Simulation summary

Within DFT-LDA, Janus monolayer SiGeSe$_2$ of SnS type with Si–Se in the top sublayer and Ge–Se in the bottom sublayer (relaxed from a polar start) (remark: not checked against measurements; another form is lower than the polar one) is found to have an armchair lattice parameter a$_{ac}$ of 4.010 angstrom, a lattice parameter (zigzag) of 3.851 angstrom, a thickness between the outermost atomic planes of 2.56 angstrom, a polar displacement of the metal atoms along the armchair direction of 0.270 angstrom, a 2D polarization (in-plane) of 338 pC/m and a V(top vacuum) − V(bottom vacuum) of -0.320 V.
monolayer SnSiSSe adopting the SnS structure, with Si and S located above Sn and Se (relaxed from a polar start) was studied in DFT-LDA (remark: not checked against measurements; another form is lower than the polar one), where its armchair lattice parameter a$_{ac}$ equals 4.527 angstrom, its lattice parameter (zigzag) equals 3.673 angstrom, its thickness between the outermost atomic planes equals 2.74 angstrom, its polar displacement of the metal atoms along the armchair direction equals 0.536 angstrom and its V(top vacuum) − V(bottom vacuum) equals -0.929 V.